Cd$_3$Mg$_2$STe$_4$(11-20) surface (R3m), slab thickness = 4.5 Å
functional: DFT (PBEsol)
E$_{vac}$ − E$_{CBM}$: 3.29 eV

YWN$_3$ (yttrium tungsten nitride) (Cmcm), (001) surface plane, slab thickness = 12.0 Å
functional: TM
E$_{vac}$ − E$_{CBM}$: 4.73 eV

magnesium carbodiimide (MgCN$_2$) (R-3m), (11-20) surface plane, slab thickness = 9.8 Å
functional: DFT-LDA
E$_{vac}$ − E$_{CBM}$: 2.20 eV

NaAlSe$_2$ (sodium aluminum selenide) (I4/mcm), (100) surface plane, slab thickness = 3.8 Å
functional: HSE06 hybrid DFT
E$_{vac}$ − E$_{CBM}$: 2.83 eV

CsRbAuCl (cesium rubidium gold chloride) (R3m), (11-20) surface plane, slab thickness = 12.0 Å
functional: r²SCAN+D3(BJ)
E$_{vac}$ − E$_{CBM}$: 1.57 eV

CdZn$_3$S$_4$ (cadmium zinc sulfide) (R3m), (11-20) surface plane, slab thickness = 7.7 Å
functional: DFT (PBEsol)
E$_{vac}$ − E$_{CBM}$: 3.85 eV

InAlSe$_2$ (indium aluminum selenide) (C2/c), (001) surface plane, slab thickness = 12.3 Å
functional: DFT (PBEsol)
E$_{vac}$ − E$_{CBM}$: 4.07 eV

Cs$_2$Cu$_2$SSe(010) surface (Amm2), slab thickness = 10.7 Å
functional: HSE12s
E$_{vac}$ − E$_{CBM}$: 1.11 eV

Sc2CS (P63/mmc), (11-20) surface, 6.8 Å film
functional: rev-vdW-DF2
E$_{vac}$ − E$_{CBM}$: 3.43 eV

Hf$_2$TiS$_6$ (hafnium titanium sulfide), S$_{\mathrm{Hf}}^{0}$ in a sheet, supercell size: 36 atoms
functional: mBEEF
remark: doubtful
E$_{vac}$ − E$_{CBM}$: 5.45 eV

Hf$_2$S$_3$Se$_3$Zr (P31m), sheet, 3-layer
functional: optB86b-vdW
E$_{vac}$ − E$_{CBM}$: 5.27 eV

CoAlCl$_6$ (cobalt aluminum chloride), sheet
functional: PBEsol+U
E$_{vac}$ − E$_{CBM}$: 5.39 eV

MgHg$_2$Te$_3$ (magnesium mercury telluride) (Imm2), (010) surface plane, slab thickness = 13.8 Å
functional: HSEsol
E$_{vac}$ − E$_{CBM}$: 4.29 eV

I$_2$PdSe$_6$ (P-1), sheet, 4-layer
functional: HSE06+D3
E$_{vac}$ − E$_{CBM}$: 4.42 eV

cadmium diarsenide (CdAs$_2$) (P4$_1$2$_1$2), (001) surface plane, slab thickness = 5.1 Å
functional: TASK
E$_{vac}$ − E$_{CBM}$: 2.78 eV

In2AlP3 (Cm), (010) surface, 18.3 Å film
functional: PBEsol+D3(BJ)
E$_{vac}$ − E$_{CBM}$: 4.26 eV

BiSO3F (P21/m), (010) surface, 7.1 Å film
functional: DFT-LDA
E$_{vac}$ − E$_{CBM}$: 3.45 eV

Bi<sub>2</sub>O<sub>2</sub>BrI (P4mm, No. 99), 2D slab, 2 layers
functional: r2SCAN meta-GGA
remark: doubtful
E$_{vac}$ − E$_{CBM}$: 5.03 eV

YScSb$_2$ (yttrium scandium antimonide), (001) film, approx. thickness: 8 Å, orientation: {110} (parent cubic basis), substitution: P for outermost Sb
functional: DFT (PBEsol)
E$_{vac}$ − E$_{CBM}$: 3.50 eV

CaCuSb (calcium copper antimonide) (P6$_3$/mmc), (11-20) surface plane, slab thickness = 6.6 Å
functional: r2SCAN meta-GGA
E$_{vac}$ − E$_{CBM}$: 3.56 eV

GeSi$_3$(110) surface (I-42d), film thickness: 3.9 Å, termination: H
functional: r2SCAN meta-GGA
E$_{vac}$ − E$_{CBM}$: 2.81 eV

BaCdOS(11-20) surface (P6$_3$mc), slab thickness = 6.3 Å
functional: DFT (PBEsol)
E$_{vac}$ − E$_{CBM}$: 2.62 eV

barium metatitanate (BaTiO$_3$) (C2/c), (010) surface plane, slab thickness = 10.8 Å
functional: DFT-LDA
E$_{vac}$ − E$_{CBM}$: 1.56 eV
observed: BaTiO3 (P4mm): electron affinity = 3.82 eV

Cu$_2$GeTe$_4$Tl$_2$(110) surface (Fmm2), slab thickness = 16.5 Å
functional: HSE06 hybrid DFT
E$_{vac}$ − E$_{CBM}$: 4.26 eV